First-principles data

At the PBE+D3(BJ) level, gallium(II) sulfide (GaS) [R$\bar{3}$m] (-3% uniaxial deformation along [1$\bar{1}$00], cell otherwise fixed) shows a mean distance to the nearest neighbour of 2.333 Å, a shortest distance from S to its first shell of neighbours of 2.333 Å and a longest distance from S to its first shell of neighbours of 2.347 Å.

According to PBEsol, Ga$_{3}$PAsSb [P3m1] (lattice parameters set to In$_{3}$PAsSb values) has a mean distance to the nearest neighbour of 2.598 Å and a mean distance from the Ga site to its 4 nearest neighbours of 2.672 Å.

According to PBEsol, CsCl-type RuSi [Pm-3m] (+3.6% shear strain between [001] and [110]) has a mean distance to the nearest neighbour of 2.478 Å, a shortest distance from Si to its first shell of neighbours of 2.478 Å and a longest distance from Si to its first shell of neighbours of 2.563 Å.

According to PBE, PbVGe2 [P3m1] (on the lattice of PbSiGe2) has a mean distance to the nearest neighbour of 2.642 Å and a mean distance from the V site to its 4 nearest neighbours of 2.540 Å.

At the PBEsol level, dicobalt silicide (Co$_{2}$Si) [Pnnm] (lattice parameters set to Pd$_{2}$Si values) shows a mean distance to the nearest neighbour of 2.367 Å and a mean distance from the Co site to its 10 nearest neighbours of 2.669 Å.

At the r²SCAN level, Cu$_{3}$SbSe$_{4}$ [I$\bar{4}$2m] (strained +4.5% in shear between [110] and [001]) shows a mean distance to the nearest neighbour of 2.420 Å, a shortest distance from Se to its first shell of neighbours of 2.394 Å and a longest distance from Se to its first shell of neighbours of 2.638 Å.

According to r²SCAN, HfMoO5 [I4mm] (on the lattice of VMoO5) has a mean distance to the nearest neighbour of 1.785 Å and a mean distance from the Hf site to its 5 nearest neighbours of 1.903 Å.

At the PBE level, TiGeSi [C2/c] (+1.5% uniaxial deformation along [100], cell otherwise fixed) shows a mean distance to the nearest neighbour of 2.598 Å, a shortest distance from Si to its first shell of neighbours of 2.591 Å and a longest distance from Si to its first shell of neighbours of 2.877 Å.

At the PBEsol level, Ti$_{2}$WAl$_{9}$ [P4/mmm] (-2.4% uniaxial deformation along [001], cell otherwise fixed) shows a mean distance to the nearest neighbour of 2.727 Å, a shortest distance from Al to its first shell of neighbours of 2.703 Å and a longest distance from Al to its first shell of neighbours of 2.800 Å.

At the PBEsol level, FeMnSSe [R3m] (+2.4% biaxial strain in the (10-10) plane, other dimensions held) shows a mean distance to the nearest neighbour of 2.357 Å, a shortest distance from Mn to its first shell of neighbours of 2.424 Å and a longest distance from Mn to its first shell of neighbours of 2.640 Å.

At the PBEsol level, Zr2MoN3 [P-3m1] (-2.4% uniaxial strain along [0001], other dimensions held) shows a mean distance to the nearest neighbour of 2.197 Å, a shortest distance from Zr to its first shell of neighbours of 2.206 Å and a longest distance from Zr to its first shell of neighbours of 2.256 Å.

At the PBEsol level, a two-dimensional structure of indium(I) iodide (InI) (biaxial strain ε$_{∥}$ = +1.6%) shows a mean distance to the nearest neighbour of 3.150 Å, a height between the outermost atoms of 3.386 Å, a shortest distance from In to its first shell of neighbours of 3.150 Å and a longest distance from In to its first shell of neighbours of 3.433 Å.